First-principles data

Within WC, LaLuRh6B4 in P6/mmm (remark: doubtful: it includes the strain energy of another functional's geometry) is found to have a ΔH_mix relative to LaRh3B2 (P6/mmm) and LuRh3B2 (P6/mmm) of 8.699 meV atom⁻¹.